Computed values

the aqueous cleavage of the Si-O bond of SiH(OH)2-OSiH3 (a cluster model of hydrogen silsesquioxane) by F⁻, 3 further explicit waters, etchant at 1 mol/L, associative path by r2SCAN-D4/SMD//B3LYP-D4 (remark: this method missed its lab check) => effective activation Gibbs energy at 25 °C (maximum rise above the lowest preceding minimum, reactants included) 42.1 kJ/mol, decadic logarithm of the Eyring–Polanyi rate per bond in s⁻¹ at 25 °C with etchant at 1 mol dm⁻³ 5.4
Si-N bond-breaking reaction in wet etching of silicon nitride by aqueous F⁻ (cluster model Si(OH)$_{3}$-NH$_{2}$), 1 further explicit water, etchant at 1 mol/L, associative path by r2SCAN-D4/SMD//B3LYP-D4 (remark: this method missed its lab check; with so few waters the separated reactants lie too high, so the etchant seems too reactive; ωB97M-V's Si-N barriers are far below those from measured etch rates) => effective activation Gibbs energy at 25 °C (maximum rise above the lowest preceding minimum, reactants included) 23.9 kJ/mol, decadic logarithm of the Eyring–Polanyi rate per bond in s⁻¹ at 25 °C with etchant at 1 mol dm⁻³ 8.6
aqueous cleavage of the Si-Si bond of SiH(OSiH3)(SiH3)-SiH3 (a cluster model of silicon's native oxide) by water, 3 further explicit waters, in pure water, an alternative to the lowest path found, associative path by DLPNO-CCSD(T)/CBS//B3LYP-D4 plus ωB97M-V/SMD solvation (remark: this method missed its lab check) => effective activation Gibbs energy at 25 °C (maximum rise above the lowest preceding minimum, reactants included) 123.1 kJ/mol
aqueous cleavage of the Sn-O bond of Sn(CH3)(OH)2-OSn(OH)2CH3 (a cluster model of a tin-oxo resist) by H2PO4⁻, 3 further explicit waters, etchant at 1 mol/L, a path on which the metal first binds the new group by LC-ωPBE-D3(BJ)/SMD//B3LYP-D4 (remark: this method missed its lab check; the metal has fewer neighbors than in many solids, so may react far more easily than its film; the metal may hold too few waters; ωB97M-V's barriers on metals are below measured ones; forms with a further bridge, which can be much lower, were left out) => effective activation Gibbs energy at 25 °C (maximum rise above the lowest preceding minimum, reactants included) 37.0 kJ/mol, decadic logarithm of the Eyring–Polanyi rate per bond in s⁻¹ at 25 °C with etchant at 1 mol dm⁻³ 6.3
the aqueous cleavage of the Si-N bond of SiF-NH at a corner of the cage Si4(NH)6, whose other corners bear H (a cluster model of silicon nitride) by HF with H3O⁺, 3 further explicit waters, etchant at 1 mol/L, its parts already together, associative path by ωB97M-V/SMD//B3LYP-D4 (remark: this method missed its lab check; ωB97M-V's Si-N barriers are far below those from measured etch rates) => effective activation Gibbs energy at 25 °C (maximum rise above the lowest preceding minimum, reactants included) 11.8 kJ/mol, log10 of the Eyring rate constant per bond (s⁻¹) at 25 °C and 1 M preassociated etchant 10.7
Hf–N bond cleavage in Hf(OH)$_{3}$-NHHf(OH)$_{3}$ (a cluster model of an oxidized hafnium nitride surface) by HF in aqueous solution, 3 further explicit waters, etchant at 1 mol/L, a path on which the metal first binds the new group by r2SCAN-D4/SMD//B3LYP-D4 (remark: this method missed its lab check; rough, as its top isn't a saddle; the metal has fewer neighbors than in many solids, so may react far more easily than its film; the metal may hold too few waters; ωB97M-V's barriers on metals are below measured ones; forms with a further bridge, which can be much lower, were left out) => effective activation Gibbs energy at 25 °C (maximum rise above the lowest preceding minimum, reactants included) 43.6 kJ/mol, decadic logarithm of the Eyring–Polanyi rate per bond in s⁻¹ at 25 °C with etchant at 1 mol dm⁻³ 5.2
aqueous Si-N scission with HF$_{2}$⁻ as the etching species (Si(NH$_{2}$)$_{3}$-NHSi(CH$_{3}$)$_{3}$ cluster for SiCN), 3 further explicit waters, etchant at 1 mol/L, associative path by ωB97M-V/SMD//B3LYP-D4 (remark: this method missed its lab check; probably overstates the barrier, as another protonated group would leave first; ωB97M-V's Si-N barriers are far below those from measured etch rates) => effective activation Gibbs energy at 25 °C (maximum rise above the lowest preceding minimum, reactants included) 50.0 kJ/mol, decadic logarithm of the Eyring–Polanyi rate per bond in s⁻¹ at 25 °C with etchant at 1 mol dm⁻³ 4.0
the aqueous oxidation of the Ge-Si bond of Ge(SiH3)(OH)2-SiH3 (a cluster model of SiGe) by H2O2, 3 further explicit waters, etchant at 1 mol/L, an alternative to the lowest path found, multistep oxidation by PBE0-D3(BJ)/SMD//B3LYP-D4 (remark: this method missed its lab check; ωB97M-V's barriers for Ge and SiGe are far above those from measured etch rates) => effective activation Gibbs energy at 25 °C (maximum rise above the lowest preceding minimum, reactants included) 84.3 kJ/mol
aqueous cleavage of the Si-O bond of Si-OH at a corner of the cage Si4O6, whose other corners bear H (a cluster model of SiO2) by HF with H3O⁺, 3 further explicit waters, etchant at 1 mol/L, its parts already together, associative path by PBE0-D3(BJ)/SMD//B3LYP-D4 (remark: this method missed its lab check) => effective activation Gibbs energy at 25 °C (maximum rise above the lowest preceding minimum, reactants included) 51.8 kJ/mol, log10 of the Eyring rate constant per bond (s⁻¹) at 25 °C and 1 M preassociated etchant 3.7
the aqueous cleavage of the Si-O bond of SiF3-OSi(CH3)3 (a cluster model of a silylated oxide or low-k film) by OH⁻, 3 further explicit waters, etchant at 1 mol/L, associative path by ωB97M-V/C-PCM//B3LYP-D4 (remark: this method missed its lab check) => effective activation Gibbs energy at 25 °C (maximum rise above the lowest preceding minimum, reactants included) 70.3 kJ/mol, decadic logarithm of the Eyring–Polanyi rate per bond in s⁻¹ at 25 °C with etchant at 1 mol dm⁻³ 0.5
the aqueous oxidation of the Ge-Si bond of GeH(GeH3)(SiH3)-SiH3 (a cluster model of SiGe) by H2O2, 3 further explicit waters, etchant at 1 mol/L, multistep oxidation by PBE0-D3(BJ)/SMD//B3LYP-D4 (remark: this method missed its lab check; ωB97M-V's barriers for Ge and SiGe are far above those from measured etch rates) => effective activation Gibbs energy at 25 °C (maximum rise above the lowest preceding minimum, reactants included) 124.6 kJ/mol, decadic logarithm of the Eyring–Polanyi rate per bond in s⁻¹ at 25 °C with etchant at 1 mol dm⁻³ -9.0
Si nitride Si-N scission by NH$_{3}$ (Si(OH)$_{3}$-NHSiH$_{3}$ cluster, aqueous phase), 3 further explicit waters, etchant at 1 mol/L, associative path by PBE0-D3(BJ)/SMD//B3LYP-D4 (remark: this method missed its lab check; ωB97M-V's Si-N barriers are far below those from measured etch rates) => effective activation Gibbs energy at 25 °C (maximum rise above the lowest preceding minimum, reactants included) 89.7 kJ/mol, decadic logarithm of the Eyring–Polanyi rate per bond in s⁻¹ at 25 °C with etchant at 1 mol dm⁻³ -2.9